{"compound": "single Co adatom on Ge-substituted Al(111) (Ge in 1/4 of the top layer)", "method": "transition-state theory on PBEsol with r2SCAN+rVV10's prefactor", "remark": "not checked against measurements; the adatom is metastable, as it's lower once it enters or rearranges the surface; functionals disagree on its spin; the added element's arrangement is assumed; the prefactor is assumed, and may be tenfold off; only a scale, as the barrier is under 3 kT", "site-exchange rate per path with a top-layer atom, 25 °C [s⁻¹]": 4.9e+12, "site-exchange rate per path with a top-layer atom, 100 °C [s⁻¹]": 5.1e+12, "site-exchange rate per path with a top-layer atom, 250 °C [s⁻¹]": 5.3e+12, "site-exchange rate per path with a top-layer atom, 400 °C [s⁻¹]": 5.5e+12}
{"compound": "Al/Cu(100) (single adatom, 1.5% biaxial compression)", "method": "transition-state theory on RPBE with r2SCAN+rVV10's prefactor", "remark": "not checked against measurements; the prefactor is assumed, and may be tenfold off", "site-exchange rate per path with a top-layer atom, 25 °C [s⁻¹]": 110, "site-exchange rate per path with a top-layer atom, 100 °C [s⁻¹]": 16000, "site-exchange rate per path with a top-layer atom, 250 °C [s⁻¹]": 4.7e+06, "site-exchange rate per path with a top-layer atom, 400 °C [s⁻¹]": 1.1e+08}
{"compound": "Pt adatom on Ir(100)", "method": "transition-state theory on RPBE with r2SCAN+rVV10's prefactor", "remark": "the same calculation in r2SCAN+rVV10 missed its lab check on barriers; the prefactor is assumed, and may be tenfold off", "site-exchange rate per path with a top-layer atom, 25 °C [s⁻¹]": 2.1e-05, "site-exchange rate per path with a top-layer atom, 100 °C [s⁻¹]": 0.054, "site-exchange rate per path with a top-layer atom, 250 °C [s⁻¹]": 420, "site-exchange rate per path with a top-layer atom, 400 °C [s⁻¹]": 61000}
{"compound": "a single Co adatom on Mo(110) with Ag in a quarter of its top layer", "method": "transition-state theory on RPBE with r2SCAN+rVV10's prefactor", "remark": "not checked against measurements; functionals disagree on its spin; the added element's arrangement is assumed; the prefactor is assumed, and may be tenfold off", "site-exchange rate per path with a top-layer atom, 25 °C [s⁻¹]": 2e-07, "site-exchange rate per path with a top-layer atom, 100 °C [s⁻¹]": 0.0015, "site-exchange rate per path with a top-layer atom, 250 °C [s⁻¹]": 38, "site-exchange rate per path with a top-layer atom, 400 °C [s⁻¹]": 10000}
{"compound": "isolated W adatom on Au(111) under 1.5% biaxial tensile strain", "method": "transition-state theory on r2SCAN+rVV10", "remark": "not checked against measurements; the adatom is metastable, as it's lower once it enters or rearranges the surface; a lower route may have been missed; the prefactor is assumed, and may be tenfold off", "site-exchange rate per path with a top-layer atom, 25 °C [s⁻¹]": 3.2e+08, "site-exchange rate per path with a top-layer atom, 100 °C [s⁻¹]": 1.9e+09, "site-exchange rate per path with a top-layer atom, 250 °C [s⁻¹]": 1.5e+10, "site-exchange rate per path with a top-layer atom, 400 °C [s⁻¹]": 4.6e+10}
{"compound": "Pb adatom on W(100)", "method": "transition-state theory on RPBE with r2SCAN+rVV10's prefactor", "remark": "the same calculation in r2SCAN+rVV10 missed its lab check on barriers; the prefactor is assumed, and may be tenfold off", "site-exchange rate per path with a top-layer atom, 25 °C [s⁻¹]": 1.5e-13, "site-exchange rate per path with a top-layer atom, 100 °C [s⁻¹]": 1.9e-08, "site-exchange rate per path with a top-layer atom, 250 °C [s⁻¹]": 0.012, "site-exchange rate per path with a top-layer atom, 400 °C [s⁻¹]": 20}
{"compound": "single Co adatom on Sb-substituted Ru(0001) (Sb in 1/4 of the top layer)", "method": "transition-state theory on r2SCAN+rVV10 with PBEsol's prefactor", "remark": "not checked against measurements; the slab's magnetism may be an artefact; the added element's arrangement is assumed; the prefactor is assumed, and may be tenfold off", "site-exchange rate per path with a top-layer atom, 25 °C [s⁻¹]": 0.16, "site-exchange rate per path with a top-layer atom, 100 °C [s⁻¹]": 73, "site-exchange rate per path with a top-layer atom, 250 °C [s⁻¹]": 78000, "site-exchange rate per path with a top-layer atom, 400 °C [s⁻¹]": 3.7e+06}
{"compound": "Zr adatom on Pt(100)", "method": "transition-state theory on PBEsol with r2SCAN+rVV10's prefactor", "remark": "the same calculation in r2SCAN+rVV10 missed its lab check on barriers; the prefactor is assumed, and may be tenfold off", "site-exchange rate per path with a top-layer atom, 25 °C [s⁻¹]": 5.0, "site-exchange rate per path with a top-layer atom, 100 °C [s⁻¹]": 1200, "site-exchange rate per path with a top-layer atom, 250 °C [s⁻¹]": 580000, "site-exchange rate per path with a top-layer atom, 400 °C [s⁻¹]": 1.8e+07}